Computed values

Compound; Symmetry; Theory; Interband ε2 (0.5 eV); Interband ε2 (0.75 eV); Interband ε2 (1 eV); Interband ε2 (1.25 eV); Interband ε2 (1.5 eV); Interband ε2 (2 eV)
Ru₅TaZr₂B₂; #127; r2SCAN; 15; 11; 11; 14; 18; 25
Co₃Fe; #139; r2SCAN; 33; 28; 29; 25; 23; 24